Calculated properties

- non-crystalline In–Ga–Zn oxide with [In]:[Ga]:[Zn] = 1:3:6, O atom (bonded to 1 In, 1 Ga and 2 Zn at 1.97 to 2.27 Å), defect-free, quenched sample 3: r2SCAN with semicore states (remark: such values missed their lab check; a learned potential made the glass) ¹⁷O QCC (C_Q) 1.93 MHz
- bare Ru(0001) surface, reaction Hf(NMe2)4 → Hf(NMe2)3* + NMe2* (Hf(NMe2)4 = tetrakis(dimethylamido)hafnium) at a full inhibitor layer of hexamethyldisilazane (bound by SiMe3(NHSiMe3) → Si2C6H18N* + ½ H2; 1.9 per nm²), 1.57 nm² cell: rev-vdW-DF2//r2SCAN+rVV10 (remark: not checked against measurements; the inhibitors move aside, over an unknown barrier) reaction energy to the adsorbed products, relative to the separated reactants 0.32 eV